formula, space group, case, method, remark, γ_surf [J/m2]
hexagonal Ru2B(10-10) surface, "P63/mmc, No. 194", -, r²SCAN, -, 2.86
orthorhombic Hf2Cu2Ga3(021) surface, "Cmcm, No. 63", -, r²SCAN, -, 1.77
rhombohedral Ti3N2Cl2(0001) surface, "R-3m, No. 166", -, r²SCAN, -, 0.03
monoclinic AcWO4Cl(101) surface, "P21/c, No. 14", -, r²SCAN, perhaps lowered by a distortion, 0.54
monoclinic Mn4ScN5(101) surface, "C2/m, No. 12", -, r²SCAN, -, 1.06
CaTbAlTe4, Pnma, (111) surface, r2SCAN+rVV10, -, 0.59
cubic Cu2Se, Fm-3m, (210) surface, r²SCAN, perhaps lowered by a distortion, 0.07
tetragonal Ba4LaSbSe4(001) surface, "I4/m, No. 87", -, r²SCAN, -, 0.37